A surface Mo atom (bonded to 10 Mo, and to C of the adsorbate; level with the adsorbate-free surface's top heavy atom; one of 2 alike) beside intact adsorbed benzene on Mo(110) (clean surface) (coverage 0.89 per nm²) was studied in PBEsol ΔSCF on r2SCAN+rVV10 geometries (remark: its lab check passed, but had no case like this), where its Mo 3d5/2 core-level binding energy (CLBE, Fermi-level reference, aligned to one measured peak) equals 227.68 eV and its Mo 3d5/2 relative binding energy (substrate line set to zero) equals -0.22 eV.